DFT results

[revPBE] Al2PSb (space group R3m, No. 160), -3% axial strain in the [0001] direction (remark: doubtful: the differences between the cells may be largely numerical noise or rounding): hole mass (harmonic mean over directions) = 0.228 m_e
[PW91] InAlO3 (space group P63/mmc, No. 194): energy of formation = -2.30 eV per atom